intermediate in the aqueous cleavage of the B-O bond of B(OH)F-OSi(OH)3 (a cluster model of borosilicate glass) by H2F3⁻, 3 further explicit waters, etchant at 1 mol/L, associative path; at this point: adduct by B3LYP-D4/C-PCM => B–O distance to the leaving group 1.435 Å
bare α-Al2O3(0001), reaction SiH2(NEt2)2 → SiH2(NEt2)* + NEt2* (dissociative adsorption), 1.37 nm² cell by rev-vdW-DF2//r²SCAN+rVV10 (remark: r2SCAN+rVV10 missed its lab check on barriers; the saddle may be that of another motion) => forward barrier from the adsorbed state 1.47 eV, relative energy of the TS (separated reactants = 0) -1.68 eV, E<sub>a</sub> (reverse) 0.01 eV
clean Cu(110), surface Cu atom (bonded to 7 Cu, and to C of the adsorbate; 0.1 Å above the adsorbate-free surface's top heavy atom; one of 2 alike) beside the adsorbed product of the step ZnEt2 → ZnEt* + Et*, coverage 0.93 per nm² by RPBE ΔSCF on r²SCAN+rVV10 geometries (remark: its lab check passed, but had no case like this; the product may have lower forms) => Cu 2p3/2 binding energy (referenced to the Fermi level, calibrated to one measured line) 932.51 eV, binding energy offset of the copper 2p3/2 photoemission peak from the substrate's own peak -0.30 eV
AlAs (aluminium arsenide), In<sub>i</sub>, in the lowest form on its migration path by r2SCAN meta-GGA (remark: a rival form or path lies close; not checked against measurements) => relaxation volume ΔV<sub>rel</sub> of the +3 charge state, Fermi energy at the valence band edge 25.8 Å^3, relaxation volume for q = +3, E<sub>F</sub> at the CBM 16.3 Å^3
Zr_Mo defect at a depth of 2.3 Å in Mo/Si-terminated tetragonal MoSi<sub>2</sub>(110) by BEEF-vdW on rescaled rev-vdW-DF2 geometries (remark: the same calculation in rev-vdW-DF2 missed its lab check on pure metals) => E<sub>sub</sub> (Zr replacing Mo, solid Zr and Mo as references) 0.94 eV, segregation energy ΔE<sub>seg</sub> referenced to a like site 4.6 Å beneath the surface (negative values favour this site) -0.13 eV
decomposition of surface-bound SiH<sub>3</sub>Cl to surface-bound SiH<sub>3</sub> and Cl on Si-terminated PtSi(011) (b < a < c) bearing an Si precoverage of 15.8 per nm², 1.58 nm² cell by rev-vdW-DF2 (remark: this method missed its lab check on clean surfaces' barriers; the search may have missed a lower arrangement of the layer; it binds differently on the clean surface) => transition-state destabilization relative to the clean surface, both energies referenced to the gas (positive = less stable) -0.04 eV
hexagonal lanthanum(III) oxide, N<sub>O</sub>–Zr<sub>La</sub> complex, charge +1, spin 1/2, on the O site with 6 La at a mean 2.73 Å, about C1 symmetry, nucleus: La with 6 O at 2.36 to 2.81 Å and 1 N at 2.64 Å, 2.64 Å from the atom with the most spin by r²SCAN on HSE06 geometries (remark: this charge is never the stable one; the isotropic part lacks core polarization) => A<sub>iso</sub>(¹³⁹La) 158 MHz, anisotropic HF constant b of ¹³⁹La (defined by A∥ = a + 2b) 42.8 MHz
aqueous oxidation of the Si-Sb bond of SiH2(OH)-SbH2 (a cluster model of antimony-doped silicon) by H2O2 with F⁻, 3 further explicit waters, etchant at 1 mol/L, its parts already together, multistep oxidation by ωB97M-V/SMD//B3LYP-D4 (remark: this method missed its lab check; the change with temperature is unreliable) => Δ‡G at 80 °C (greatest increase from the reactants or any preceding local minimum) 77.5 kJ mol⁻¹, base-10 logarithm of the per-bond Eyring rate in s⁻¹ at 80 °C and a pre-associated etchant concentration of 1 mol L⁻¹ 1.4